First-principles data

SiTe2 [P21/c], sheet, 1 layer by PBEsol+D3(BJ) => calculated smallest direct gap 1.575 eV
TaW7 [Pm-3], Mn substituting for W (14-fold site), 7.14% Mn by vdW-DF-cx => density of states within about 0.4 eV of the Fermi level 0.581 states/eV per atom
Mg$_2$Cd$_4$HgSe$_7$ [R3m] by sX-LDA => calculated widest gap near the Fermi level 1.002 eV, calculated gap between filled and empty levels 1.002 eV
BaAl$_2$Ge$_2$(1 0 1) surface [I4/mmm], film 12.1 angstroms in thickness by DFT-PBEsol => surface energy 0.77 J/m²
La$_2$AgCu(1 0 0) surface [Pmn2$_1$], film 9.4 angstroms in thickness by BLYP => work function 2.17 eV
Ti$_4$Al$_3$ [Cmmm], silicon replacing aluminum (SiAl), 1/12 substitution by vdW-DF-C09 => density of states within about 0.4 eV of the Fermi level 0.667 states/eV per atom
Mn$_2$AlO$_6$, slab model of the (10-10) surface, around 8 Å in thickness, indices relative to the ordered structure's axes, outermost Mn exchanged for Zn by DFT-HSE06 => density of states within about 0.2 eV of the Fermi level 0.154 states/eV per atom, largest spin moment on one atom 2.516 μB
TaV5Si2 [P-4m2] by DFT-r2SCAN => density 7.579 g/cm³, mean distance to the nearest neighbour 2.415 Å, lattice constant a 4.762 Å, lattice constant c 4.752 Å, mean distance from V to its 14 nearest neighbours 2.763 Å, mean distance from Ta to its 14 nearest neighbours 2.776 Å
Mg6Ag2Ga [P-3m1], neutral Ga-on-Ag antisite, 36-atom cell, from the pure elements by DFT-HSE06 (remark: doubtful: it includes the strain energy of another functional's geometry) => formation energy 0.30 eV
NbW2MoCo8 [P3m1], neutral Mo-on-W antisite (next to 12 Co, 1 Mo and 3 W), 36-atom cell, from the pure elements by vdW-DF2 (remark: doubtful: it includes the strain energy of another functional's geometry) => formation energy -0.01 eV
Al2GaInN4 [I-42m], neutral Ga(Al), periodic cell with 32 atoms by DFT-r2SCAN => mean outward shift of the defect site's first shell of neighbours 0.050 Å, largest shift of a host atom 0.050 Å
HfTiMnRh [P4mm], (110) surface, 10.9 Å film by DFT-r2SCAN (remark: doubtful) => mean distance to the nearest neighbour 2.613 Å, distance between the film's outermost nuclei 9.139 Å, shortest distance between two atoms 2.526 Å
Mn$_5$Al$_8$ [R3m], silicon replacing aluminum (SiAl) (next to 8 Al and 3 Mn), 1/16 substitution by DFT-PBEsol => density of states within about 0.4 eV of the Fermi level 0.668 states/eV per atom, spin polarisation near the Fermi level -7.30 %, net spin moment of the cell 1.395 μB, largest spin moment on one atom 0.761 μB
Ti$_3$AlC [Pm-3m], scandium replacing titanium (ScTi), 1/24 substitution by r²SCAN+D3(BJ) => density of states within about 0.4 eV of the Fermi level 0.604 states/eV per atom
MgSn$_2$O$_3$ [Pmmn], neutral magnesium vacancy (VMg), periodic cell with 24 atoms by HSE06+D3(BJ) => calculated gap between filled and empty levels 0.000 eV
Mn$_5$FeCo$_4$(1 1 0) surface [P4/mmm], film 7.9 angstroms in thickness by DFT-r2SCAN => mean distance to the nearest neighbour 2.437 Å, distance between the film's outermost nuclei 6.280 Å, shortest distance between two atoms 2.420 Å